Simulation summary

PET-OMat-S (machine-learned potential) predicts that C2Hf3N2Zr3 (space group R3, rhombohedral) (1 + 1 superlattice) has a shear modulus (Hill average) of 102.6 GPa, a Young's modulus (Hill average) of 259.4 GPa and a highest zone-centre vibration of the computed cell of 577.5 cm⁻¹.